Computed values

* silicon vacancy on the silicon-terminated (110) face of TiSi in the FeB structure, top atoms shifted to the lowest form found in the cut's own cell: DFT (PBEsol) (remark: not checked against measurements; uses lower magnetic states in which it wasn't relaxed; this form of the face wouldn't be stable in equilibrium) E_f^eff at 300 °C (relative to stoichiometric bulk) 0.18 eV
* Mo vacancy on Mo/Si-terminated A15 Mo3Si(211), ideal cut, lowest-energy termination: r2SCAN meta-GGA (remark: not checked against measurements; this ideal face wouldn't be stable in equilibrium) E_f^eff at 300 °C (relative to stoichiometric bulk) 0.56 eV
* Nb adatom on D0_22 Al₃Nb(103) (Al-terminated), ideal cut, lowest-energy termination: RPBE (remark: not checked against measurements; its lowest form is Nb on Al's site plus Al adatom; uses lower magnetic states in which it wasn't relaxed; this ideal face wouldn't be stable in equilibrium) E_f^eff at 300 °C (relative to stoichiometric bulk) 1.13 eV
* atomic Ru adsorbed on the Al-terminated (001) facet of Ru₂Al₃ (structure type Os₂Al₃), ideal cut, lowest-energy termination: RPBE (remark: not checked against measurements; uses lower magnetic states in which it wasn't relaxed) E_f^eff at 300 °C (relative to stoichiometric bulk) 1.81 eV
* orthorhombic RhSi (space group Pnma), Si self-interstitial: DFT (PBEsol) (remark: not checked against measurements) effective defect formation energy in the stoichiometric compound at 300 °C 3.07 eV
* aluminum vacancy on the Al/Ru-terminated (211) face of RuAl in the CsCl structure, ideal cut: RPBE (remark: not checked against measurements; its lowest form is Ru vacancy plus Ru on Al's site; uses lower magnetic states in which it wasn't relaxed; this ideal face wouldn't be stable in equilibrium) E_f^eff at 300 °C (relative to stoichiometric bulk) 0.34 eV
* trigonal Cu₂Al₃ (space group P3̄m1), Al monovacancy: DFT (PBEsol) (remark: the same calculation in r2SCAN missed its lab check on diffusion in compounds; its lowest form is Cu vacancy plus Cu on Al's site) effective defect formation energy in the stoichiometric compound at 300 °C 0.23 eV
* cubic Ni₃Si (space group Pm3̄m), Ni monovacancy: RPBE (remark: the same calculation in r2SCAN missed its lab check on diffusion in compounds; uses lower magnetic states in which it wasn't relaxed) effective defect formation energy in the stoichiometric compound at 300 °C 1.33 eV
* V_Al on the Al–Li-terminated L1_2 Al₃Li(110) surface, top atoms shifted to the lowest form found in the cut's own cell: r2SCAN meta-GGA (remark: not checked against measurements; this form of the face wouldn't be stable in equilibrium) E_f^eff at 300 °C (relative to stoichiometric bulk) 0.10 eV
* HfSi (space group Pnma), Si vacancy: DFT (PBEsol) (remark: the same calculation in r2SCAN missed its lab check on diffusion in compounds) effective defect formation energy in the stoichiometric compound at 300 °C 2.34 eV
* the Cu vacancy on Al/Cu-terminated C2/m CuAl(20-1), ideal cut, cell with β = 125°: DFT (PBEsol) (remark: not checked against measurements; a lower form of the defect may exist; another, rearranged cut of this plane is lower; this ideal face wouldn't be stable in equilibrium) E_f^eff at 300 °C (relative to stoichiometric bulk) 0.22 eV
* calcium vacancy on the calcium-terminated (010) face of CaSi in the CrB structure, ideal cut, lowest-energy termination: r2SCAN meta-GGA (remark: not checked against measurements; uses lower magnetic states in which it wasn't relaxed) E_f^eff at 300 °C (relative to stoichiometric bulk) 0.87 eV
* tetragonal Al₃Zr (space group I4/mmm), Zr self-interstitial, D023 structure: RPBE (remark: not checked against measurements; its lowest form is Zr on Al's site plus Al interstitial) effective defect formation energy in the stoichiometric compound at 300 °C 3.45 eV, complex binding energy for Zr on Al's site and Al interstitial (positive = bound) 0.19 eV